Computed values

According to GGA-PBE, tetragonal BrFNa$_{2}$(110) surface [No. 123] (14.0 Å thick) has an ionization potential of 6.4 eV.